MgAlNOF6 (Ima2)
functional: the Bethe-Salpeter equation for an X-ray absorption spectrum (on r²SCAN's bands)
Bethe–Salpeter O 1s photoabsorption cross section at the lowest-energy peak: 8.91 Mb

Ca4(O2)F6 (C2/m)
functional: the Bethe-Salpeter equation for an X-ray absorption spectrum (on r²SCAN's bands)
Bethe–Salpeter O 1s photoabsorption cross section at the lowest-energy peak: 5.44 Mb